Calculated properties

trigonal Ga4CoRuSc3 (P3), neutral Co_i center, 27-atom supercell, referenced to the pure elements | DFT (r2SCAN) | formation energy: 1.9 eV
BaSr2CaMg4Co4Ga8 (I4/mmm) | MACE-MPA-0 (machine-learned potential) | ΔE_f: -0.3 eV atom⁻¹
wolframite-type VInO4 (P2/c), Br_O center (2-fold site), substituted fraction x = 1/16 | DFT-PBEsol (remark: doubtful) | calculated largest E_g near the Fermi energy: 1.787 eV
TlSr, slab cut parallel to the (110) plane, approx. thickness 8 Å, Li instead of the outermost Sr | WC | E_vac − E_F: 3.5 eV
In4NP3, (11-20) film, about 10 Å thick, with As for the outermost P | DFT-PBEsol | ionization energy: 5.0 eV
monoclinic ReW3Se7Te (Pm), P_Se center (site 1 of 7), P doping level: 14.3% | DFT (LDA) (remark: doubtful: the average over energy may be far from the value at the Fermi level itself, and can even change the other way) | mean density of states in a window of roughly ±0.4 eV centred on E_F: 0.088 states/eV per atom
monoclinic NiCoZr2 (P2_1/m), (010) slab, 8.0 Å thick film | vdW-DF3-opt1 | mean density of states in a window of roughly ±0.2 eV centred on E_F: 0.874 states/eV per atom
tetragonal SrS3 (P-42_1m) | hybrid DFT (HSE06) | calculated minimum direct band gap: 2.651 eV
monoclinic Sn2SrBaSe4 (P2/m), I_Se center (next to 1 Ba, 3 Sn and 2 Sr), substituted fraction x = 1/16 | hybrid DFT (HSE06) (remark: doubtful: it includes the strain energy of another functional's geometry) | substitution energy E_sub: 1.1 eV
hexagonal Mo3RbSe3 (P6_3/m), (0001) slab, 8.9 Å thick film | r²SCAN+D3(BJ)-ATM | ionization energy: 4.5 eV
α-ThSi2-type LaGe2, Si_Ge center, substituted fraction x = 1/20 | DFT (LDA) (remark: doubtful: it includes the strain energy of another functional's geometry) | substitution energy E_sub: 0.1 eV
Mg2BeCd3Te6 (P3m1), neutral Te-on-Be antisite, 48-atom cell, from the pure elements | SCAN+rVV10 (remark: doubtful: it includes the strain energy of another functional's geometry) | formation energy: 1.3 eV
MgTi4InN2 (P-6m2), (11-20) surface, 4.6 Å film | hybrid DFT (HSE06) (remark: doubtful: it includes the strain energy of another functional's geometry) | surface energy per unit area: 1.9 J/m²
tetragonal Ni2ScP2 (I4/mmm), neutral Sc_Ni center, 25-atom supercell, referenced to the pure elements | DFT-PBEsol | formation energy: 2.0 eV
V3Se (Pm-3n) | hybrid DFT (HSE06) | calculated energy band gap: 0.0 eV
tetragonal Al3Ni4Hf (P4/mmm), Ga_Al center (site 3 of 3), substituted fraction x = 1/12 | r²SCAN+SOC | mean density of states in a window of roughly ±0.4 eV centred on E_F: 0.502 states/eV per atom